Computed values

HfTaSeTe3 (No. 6) / rev-vdW-DF2 / electronic density of states near the Fermi level (within about 0.4 eV): 0.461 states/eV per atom
MnGaGe (No. 129), Na_Ge center, 1-in-8 replacement / r2SCAN / electronic density of states near the Fermi level (within about 0.4 eV): 0.466 states/eV per atom / spin polarization around the Fermi energy: -24.81 % / M_tot per cell: 25.73 μB / highest spin moment of any atom: 3.493 μB
Th3P4-type La3Te4, Se_Te center, 1-in-16 replacement / optPBE-vdW / electronic density of states near the Fermi level (within about 0.4 eV): 0.928 states/eV per atom
Zr2TaRh (No. 123), Sn_Ta center, 1-in-8 replacement / PBEsol / electronic density of states near the Fermi level (within about 0.4 eV): 0.899 states/eV per atom
Ta4Co3IrGe4 (No. 160) / optPBE-vdW (remark: doubtful: the average over energy may be far from the value at the Fermi level itself, and can even change the other way) / electronic density of states near the Fermi level (within about 0.4 eV): 0.552 states/eV per atom
Pt3SeS3Te2 (No. 156) / vdW-DF-C09 / electronic density of states near the Fermi level (within about 0.4 eV): 0.326 states/eV per atom
Rh3CuGa4 (No. 12), Mn_Rh center (12-fold site), 1-in-12 replacement / HSE12s / electronic density of states near the Fermi level (within about 0.4 eV): 0.246 states/eV per atom / spin polarization around the Fermi energy: -0.16 % / M_tot per cell: 3.852 μB / highest spin moment of any atom: 4.302 μB
Sc5PtNi4 (P4/mmm) / rev-vdW-DF2 / electronic density of states near the Fermi level (within about 0.4 eV): 0.673 states/eV per atom
Hf5Ir3 (No. 193) / r²SCAN+SOC / electronic density of states near the Fermi level (within about 0.4 eV): 0.817 states/eV per atom
SrCa2Ga2 (No. 139) / r²SCAN+SOC / electronic density of states near the Fermi level (within about 0.4 eV): 0.758 states/eV per atom
LiIrF6 (No. 148), Li_Ir^{×} center, periodic cell with 32 atoms / HSE06 / electronic density of states near the Fermi level (within about 0.4 eV): 0.119 states/eV per atom / spin polarization around the Fermi energy: -99.72 % / M_tot per cell: 4 μB / highest spin moment of any atom: 1.231 μB
Pd4Ga3Ge (R3) / r2SCAN / electronic density of states near the Fermi level (within about 0.4 eV): 0.225 states/eV per atom
Sc3GaO (No. 221), S_O center, 1-in-7 replacement / r²SCAN+D3(BJ) / electronic density of states near the Fermi level (within about 0.4 eV): 0.644 states/eV per atom
ScZrIrAg (No. 216), Sc_Ag^{×} center, periodic cell with 32 atoms / optB88-vdW / electronic density of states near the Fermi level (within about 0.4 eV): 0.883 states/eV per atom
TaNb4VN6 (R3), Ti substituting for V, 1 in 4 / PBEsol / electronic density of states near the Fermi level (within about 0.4 eV): 0.261 states/eV per atom
La2ScZn3Ga4 (No. 21) / HISS / electronic density of states near the Fermi level (within about 0.4 eV): 0.271 states/eV per atom
L12 FePd3 (Pm-3m), Ta substituting for Pd, 1 in 24 / PBEsol (remark: doubtful: the average over energy may be far from the value at the Fermi level itself, and can even change the other way) / electronic density of states near the Fermi level (within about 0.4 eV): 0.972 states/eV per atom / spin polarization around the Fermi energy: -53.81 %
Au7Cd2Ga2 (No. 12) / PBEsol / electronic density of states near the Fermi level (within about 0.4 eV): 0.289 states/eV per atom / frequency of the highest optical mode at Γ in the computed cell: 170.2 cm-1
CeMnNi4 (No. 216), La_Ce center, 1-in-4 replacement / TM / electronic density of states near the Fermi level (within about 0.4 eV): 0.889 states/eV per atom / spin polarization around the Fermi energy: -37.41 % / M_tot per cell: 20.23 μB / highest spin moment of any atom: 3.858 μB
Sc3RuGa2Al3 (No. 157), Ru_i^{×} center, periodic cell with 27 atoms / HSE06 / electronic density of states near the Fermi level (within about 0.4 eV): 0.346 states/eV per atom
Sc5CSe4 (No. 87), Sc_i^{×} center, periodic cell with 30 atoms / r²SCAN+rVV10 / electronic density of states near the Fermi level (within about 0.4 eV): 0.459 states/eV per atom
Fe5Co (P-3m1), Zn substituting for Fe (site 2 of 5), 10% Zn / HSEsol (remark: doubtful: the cells may be in different spin or electronic states, so their differences needn't come from the stated change) / electronic density of states near the Fermi level (within about 0.4 eV): 0.527 states/eV per atom
TiAl3 (R-3m) / HSE06 / electronic density of states near the Fermi level (within about 0.4 eV): 0.368 states/eV per atom
InGa2 (Fd-3m) / PBEsol (remark: doubtful) / electronic density of states near the Fermi level (within about 0.4 eV): 0.472 states/eV per atom
Ca2IrCuN (P4/mmm) / BEEF-vdW / electronic density of states near the Fermi level (within about 0.4 eV): 0.365 states/eV per atom
SrAg5 (No. 216) / N12 / electronic density of states near the Fermi level (within about 0.4 eV): 0.416 states/eV per atom
L10 AlTi, potassium on the titanium site, substituted fraction x = 1/16 / r²SCAN+SOC / electronic density of states near the Fermi level (within about 0.4 eV): 0.816 states/eV per atom
Sc4GeTe4 (No. 12), Bi_Te center (4-fold site), 1-in-24 replacement / LDA / electronic density of states near the Fermi level (within about 0.4 eV): 0.233 states/eV per atom
InCr4CoSe8 (No. 119), P_Se center (next to 3 Cr and 1 In), 1-in-16 replacement / r2SCAN / electronic density of states near the Fermi level (within about 0.4 eV): 0.222 states/eV per atom / spin polarization around the Fermi energy: 88.73 % / M_tot per cell: 18.9 μB / highest spin moment of any atom: 3.118 μB
C15 YbNi2, V_Yb^{×} center, periodic cell with 24 atoms / HISS (remark: doubtful) / electronic density of states near the Fermi level (within about 0.4 eV): 0.425 states/eV per atom
TaNb3Ir5 (No. 44) / LDA (remark: doubtful: the cells may differ in a second way, such as a distortion that only some of them made, so their differences needn't come from the stated change) / electronic density of states near the Fermi level (within about 0.4 eV): 0.652 states/eV per atom
ordered HfZr0.5Ti0.5O (No. 12) / HSE06 / electronic density of states near the Fermi level (within about 0.4 eV): 0.219 states/eV per atom